{"formula": "(-111) face of monoclinic-phase HfO2 hydroxylated to 2.3 terminal and 2.3 bridging OH nm⁻² with 2.3 coadsorbed H2O nm⁻²", "case": "Hf atom (bonded to 4 Cl, and to 2 O of the surface) of intact adsorbed HfCl4, coverage 0.76 per nm²", "xc": "r²SCAN+rVV10", "remark": "a bond of the surface opens", "shortest bond length Hf-Cl [Å]": 2.37, "longest bond length Hf-Cl [Å]": 2.52, "shortest bond length Hf-O (to the surface) [Å]": 2.11, "longest bond length Hf-O (to the surface) [Å]": 2.16, "height above the adsorbate-free surface's top heavy atom [Å]": 0.9}